DFT results

low-density amorphous InGaZnO4 (5.24 g/cm³), O atom (neighbours Ga at 1.75 Å (which has 3 O), Zn at 1.98 Å (5 O), Zn at 2.01 Å (4 O); 3.06 Å from the defect) at an O vacancy (charge +2; the missing O was bonded to 2 Ga and 1 Zn; nearest metals Ga at 2.3 Å, Ga at 2.8 Å, Zn at 3.4 Å and In at 4.0 Å) / LAK ΔSCF on r2SCAN geometries (remark: not checked against measurements; a learned potential made the glass; without the cell's charged background, about 0.2 eV higher per unit of positive charge) / core-level O 1s binding-energy shift (relative to its element's mean in the defect-free film): 0.09 eV
amorphous Ga-Zn oxide (Ga:Zn = 5:1), O atom (of those within 4 Å) whose 1s level changes most at an O vacancy holding one H (charge -1; with two electrons trapped on metals) / r2SCAN ΔSCF (remark: not checked against measurements; a learned potential made the glass; without the cell's charged background, about 0.2 eV higher per unit of positive charge; most sites are probably less stable than at charge +1) / core-level O 1s binding-energy shift (relative to its element's mean in the defect-free film, mean over 6 sites): -0.46 eV / core-level O 1s binding-energy shift (relative to its element's mean in the defect-free film, lowest of 6 sites): -1.13 eV / core-level O 1s binding-energy shift (relative to its element's mean in the defect-free film, highest of 6 sites): 0.27 eV
α-Al2O3, V_O–N_O center, charge +1, atom: O with 4 Al at 1.88 to 2.05 Å, 2.5 Å from the defect / HSE06 ΔSCF on r2SCAN geometries (remark: such values missed their lab check) / core-level O 1s binding-energy shift (relative to the perfect crystal): 0.62 eV
hydroxylated m-HfO2(-111) with terminal and bridging OH coverages of 2.3 and 2.3 nm⁻², O atom (in C3H9HfO3; bonded to C and Hf) of the adsorbed product of the step O-H* + Hf(OMe)4 → O-Hf(OMe)3* + MeOH, surface concentration Γ = 0.76 nm⁻² / PBEsol ΔSCF on r2SCAN+rVV10 geometries (remark: not checked against measurements; the product may have lower forms) / core-level O 1s binding-energy shift (relative to O bonded to C and Hf in gaseous Hf(OMe)4): -0.10 eV
hydroxylated hexagonal La2O3(0001) with a surface OH concentration of 10.0 × 10¹⁴ cm⁻², O atom (in CH3O3S; bonded to S, and to La of the surface; accepting an H bond from O) of the adsorbed product of the step OH* + MeSO3H → O3SMe* + H2O, surface concentration Γ = 0.83 nm⁻² / PBEsol ΔSCF on r2SCAN+rVV10 geometries (remark: not checked against measurements; one of several forms of this termination; the surface is metastable, as it has a lower form; the product may have lower forms; a little less sure, as it converged slowly) / core-level O 1s binding-energy shift (relative to O bonded to S in gaseous MeSO3H): -2.34 eV
H-terminated Si(111) (one H per top-layer Si atom), O atom (in C5H3F6O2; bonded to H and C; donating an H bond to O) of reacted hexafluoroacetylacetone (enol) (turned into C5H3F6O2 (with H from the slab, on Si)), surface concentration Γ = 0.87 nm⁻² / r2SCAN ΔSCF on r2SCAN+rVV10 geometries (remark: not checked against measurements; other products may be lower) / core-level O 1s binding-energy shift (relative to O bonded to H and C in gaseous Hhfac): -2.22 eV / initial-state part of the O 1s shift (relative to O bonded to H and C in gaseous Hhfac): -1.13 eV / final-state (screening) part of the O 1s shift (relative to O bonded to H and C in gaseous Hhfac): -1.09 eV
indium gallium oxide (amorphous, 3 In per 1 Ga), O atom (neighbours Ga at 1.89 Å (which has 4 O), In at 2.29 Å (5 O), In at 2.34 Å (5 O), In at 2.36 Å (6 O)), defect-free, melt-quenched sample 2 / HSE06 ΔSCF on r2SCAN geometries (remark: not checked against measurements; a learned potential made the glass) / core-level O 1s binding-energy shift (relative to its element's mean in the defect-free film): 0.04 eV
dried amorphous SiO2 surface with strained, exposed Si and a free OH density of 1.4 nm⁻², O atom (in Cl4MoO; bonded to Mo, and to Si of the surface) of reacted MoOCl4 (inserted into a surface Si-O bond), surface concentration Γ = 0.69 nm⁻² / PBEsol ΔSCF on r2SCAN+rVV10 geometries (remark: not checked against measurements; one small patch, and a learned potential made the glass; the surface is metastable, as it has a lower form; other products may be lower) / core-level O 1s binding-energy shift (relative to O bonded to Mo in gaseous MoOCl4): -1.54 eV
amorphous In-Ga oxide (In:Ga = 1:5), hydroxyl's O at interstitial H (charge +1) / r2SCAN ΔSCF (remark: a learned potential made the glass; without the cell's charged background, about 0.2 eV higher per unit of positive charge; some sites include a lasting rearrangement of the glass) / core-level O 1s binding-energy shift (relative to its element's mean in the defect-free film, mean over 8 sites): 1.39 eV / core-level O 1s binding-energy shift (relative to its element's mean in the defect-free film, lowest of 8 sites): 1.05 eV / core-level O 1s binding-energy shift (relative to its element's mean in the defect-free film, highest of 8 sites): 1.70 eV / core-level O 1s binding-energy shift (relative to its element's mean in the defect-free film, mean over the 4 sites where it's bonded to 2 Ga): 1.42 eV / core-level O 1s binding-energy shift (relative to its element's mean in the defect-free film, mean over the 3 sites where it's bonded to 1 In and 1 Ga): 1.44 eV
SiO2 film on the Si(001) substrate in model 3, O atom (bonded to 2 Si at 1.62 to 1.64 Å with an angle of 132°; 5.3 Å from the defect's centre; 1.6 Å into the amorphous SiO2 from the interface) at a regular Si-Si bond with added F (charge 0; spin moment 1 μB; 0.5 Å into the Si from the interface) in a stack / HSE06 ΔSCF (remark: atoms' shifts narrowly missed their lab check; one small model of the interface; the mean of any spin-split line; the passivant doesn't stay bonded at the defect; the named bond stays whole, and another breaks) / core-level O 1s binding-energy shift (relative to the mean line inside the amorphous SiO2 without the defect): -0.86 eV
a-In2O3, O atom (neighbours In at 2.03 Å (which has 4 O), In at 2.09 Å (5 O), In at 2.17 Å (5 O); 3.52 Å from the defect) at interstitial H (charge -1; as H on metal; nearest metals In at 1.8 Å, In at 2.0 Å, In at 3.1 Å, In at 3.4 Å and In at 3.4 Å) / r2SCAN ΔSCF (remark: not checked against measurements; a learned potential made the glass; usually not the lowest form at this charge; includes a lasting rearrangement of the glass; without the cell's charged background, about 0.2 eV higher per unit of positive charge) / core-level O 1s binding-energy shift (relative to its element's mean in the defect-free film): -0.24 eV
wurtzite ZnO (P6_3mc, no. 186), Sn_Zn–F_O center, charge +1, atom: O with 3 Zn at 1.99 to 2.03 Å and 1 Sn at 2.09 Å, 2.1 Å from the defect / HSE06 ΔSCF on r2SCAN geometries (remark: such values missed their lab check) / core-level O 1s binding-energy shift (relative to the perfect crystal): 0.62 eV
m-ZrO2, V_Zr–F_O center, charge -3, on the O site with 3 Zr at 2.05 to 2.16 Å, atom: O with 3 Zr at 2.04 to 2.17 Å, 2.5 Å from the defect / PBEsol ΔSCF on r2SCAN geometries (remark: such values missed their lab check) / core-level O 1s binding-energy shift (relative to the same site in the perfect crystal): -1.19 eV / core-level O 1s binding-energy shift (relative to the mean over O's sites in the perfect crystal): -0.96 eV
SiO2/strained-Si0.75Ge0.25(001) (in-plane lattice constant of Si), O atom (bonded to 2 Si at 1.57 to 1.74 Å with an angle of 152°; 3.2 Å from the defect's centre; 2.2 Å into the amorphous SiO2 from the interface) at interstitial H (charge -1; 4.3 Å into the amorphous SiO2 from the interface) in a stack / HSE06 ΔSCF (remark: atoms' shifts narrowly missed their lab check; one small model of the interface; the alloy is an ordered stand-in) / core-level O 1s binding-energy shift (relative to the mean line inside the amorphous SiO2 without the defect): -2.31 eV
Si2N2O (Cmc21), F on O's site next to O on N's site, charge 0, atom: O with 2 Si at 1.65 to 1.66 Å, part of the defect / r2SCAN ΔSCF (remark: such values missed their lab check) / core-level O 1s binding-energy shift (relative to the perfect crystal): 0.51 eV / initial-state part of the O 1s shift (relative to the perfect crystal): 0.61 eV / final-state (screening) part of the O 1s shift (relative to the perfect crystal): -0.10 eV
β-Si3N4, O_i–Ge_Si center, charge 0, atom: O with 1 N at 1.51 Å and 1 Si at 1.82 Å, part of the defect / HSE06 ΔSCF on r2SCAN geometries (remark: such values missed their lab check) / core-level O 1s binding-energy shift (relative to O on N's site at charge +1): -2.46 eV